compound, case, theory, remark, unit-cell parameter [Å], biaxial strain in the PtSe2 layer [%], biaxial strain of the CdI2-type ZnBr2 layer [%], "change in the electrostatic potential jump, upper minus lower vacuum [mV]", 2D switchable OOP polarization (half the absolute change in dipole moment per area) [pC/m], interlayer binding energy (in AbC BcA stacking) [meV/Å²]
parallel bilayer of CdI2-type ZnBr2 on PtSe2 sliding from AbC AbC to AbC BcA stacking, "site letters run upward, cations lowercase and anions uppercase, layers constrained to equal in-plane lattice constants", r2SCAN+rVV10, not checked against measurements, 3.701, 0.36, -0.63, -58.5, 0.259, 15.12